Task: estimate the vdW-DF-cx result for Pb2SSe in R-3m, No. 166.
Answer: mean atomic volume 27.9 Å³ per atom